First-principles data

Ni6InSn in P-6m2, neutral antisite indium on the nickel sublattice (site 1 of 2), 24-atom simulation cell, with respect to the elemental phases
functional: r²SCAN
ΔEf: 0.84 eV

HfTi3Al2C2 in P3m1, neutral titanium vacancy (site 1 of 3), 32-atom simulation cell, with respect to the elemental phases
functional: r²SCAN+SOC
ΔEf: 6.08 eV

Mg2VO3 in Immm, neutral vanadium vacancy, 48-atom simulation cell, with respect to the elemental phases
functional: HSE
remark: doubtful: it includes the strain energy of another functional's geometry
ΔEf: 2.85 eV

Ag6GaAl in P4/mmm, neutral oxygen at an interstitial site, 32-atom simulation cell, with respect to the elemental phases
functional: r²SCAN+D3(BJ)-ATM
remark: doubtful
ΔEf: -1.57 eV

In3Ga5As8 in P1, neutral arsenic vacancy (site 7 of 8), 32-atom simulation cell, with respect to the elemental phases
functional: GGA-PBEsol
ΔEf: 3.06 eV

NaTi5Se8 in C2/m, neutral Ti vacancy (site 3 of 3), 28-atom cell, from the pure elements
functional: r²SCAN+SOC
remark: doubtful: it includes the strain energy of another functional's geometry
ΔEf: 2.30 eV

Ti2TaW2N5 in P3m1, neutral tungsten vacancy (site 2 of 2), 40-atom simulation cell, with respect to the elemental phases
functional: MACE-MPA-0 (machine-learned potential)
ΔEf: 0.42 eV

Au2GeSb in R-3m, neutral antimony vacancy, 28-atom simulation cell, with respect to the elemental phases
functional: r²SCAN+rVV10
remark: doubtful: the cell's symmetry or starting geometry may have kept it from a lower structure
ΔEf: 1.21 eV

RbZn4P3 in R-3m, neutral O interstitial, 32-atom cell, from the pure elements
functional: r²SCAN
ΔEf: -1.99 eV

LaNiO3 in Imma, neutral lithium at an interstitial site, 40-atom simulation cell, with respect to the elemental phases
functional: r²SCAN
ΔEf: 0.34 eV

Sc6AgTe2 in P-62m, neutral antisite silver on the scandium sublattice (4-fold site), 27-atom simulation cell, with respect to the elemental phases
functional: MACE-MPA-0 (machine-learned potential)
ΔEf: 0.42 eV

PbSn3Se4 in Cmmm, neutral lead vacancy, 32-atom simulation cell, with respect to the elemental phases
functional: GGA-PBEsol
ΔEf: 1.31 eV

Ti8PdSi2Sb4 in C2, neutral O interstitial, 30-atom cell, from the pure elements
functional: r²SCAN
ΔEf: -2.79 eV

Zr3N in R-3c, neutral zirconium vacancy, supercell of 32 atoms, under nitrogen-rich conditions
functional: MS0
remark: doubtful: it includes the strain energy of another functional's geometry
ΔEf: 2.29 eV

Be2Zn4SSe5 in P3m1, neutral antisite beryllium on the zinc sublattice (site 1 of 4), 48-atom simulation cell, with respect to the elemental phases
functional: HSE
ΔEf: -0.14 eV

LaY2Pd9 in P4/mmm, neutral nitrogen at an interstitial site, 24-atom simulation cell, with respect to the elemental phases
functional: r²SCAN+D3(BJ)
ΔEf: 1.59 eV

ScCoZn in P31m, neutral scandium vacancy, 27-atom simulation cell, with respect to the elemental phases
functional: GGA-PBEsol
ΔEf: 2.16 eV

Ca2IrB in R3m, neutral boron vacancy, 28-atom simulation cell, with respect to the elemental phases
functional: vdW-DF
remark: doubtful: it includes the strain energy of another functional's geometry
ΔEf: 1.21 eV

LaZrNi2Ge2 in P-3m1, neutral antisite nickel on the lanthanum sublattice, 24-atom simulation cell, with respect to the elemental phases
functional: GGA-PBEsol
ΔEf: 3.89 eV

Ge15Si in Fmm2, neutral germanium vacancy (site 3 of 5), supercell of 32 atoms, under germanium-rich conditions
functional: HSE
remark: doubtful: it includes the strain energy of another functional's geometry
ΔEf: 3.38 eV

CaMg8Al4 in C2/m, neutral antisite calcium on the aluminum sublattice, 26-atom simulation cell, with respect to the elemental phases
functional: r²SCAN
ΔEf: 1.09 eV

Sr2Rh3Sn in R-3m, neutral antisite tin on the rhodium sublattice, 24-atom simulation cell, with respect to the elemental phases
functional: r²SCAN
ΔEf: 0.06 eV

Co5NiAgCu in P2, neutral silver vacancy, 32-atom simulation cell, with respect to the elemental phases
functional: r²SCAN
ΔEf: 0.49 eV

Pd3Bi2S2 in I213, neutral palladium self-interstitial, 28-atom simulation cell, with respect to the elemental phases
functional: HSE
remark: doubtful: it includes the strain energy of another functional's geometry
ΔEf: 0.31 eV